Simulation summary

formula & symmetry & case & method & remark & result \\
\hline
trigonal AsInPbCl$_6$ & P312, trigonal & same cell size and shape as ScInPbCl$_6$ & r²SCAN0 & - & calculated minimum direct band gap 3.747 eV \\
hexagonal Mn$_3$Ge & P6$_3$/mmc, hexagonal & under 8 GPa & r2SCAN meta-GGA & doubtful: the run may have ended in a false, metastable or unconverged electronic or spin state & atomic volume 12 Å^3/atom \\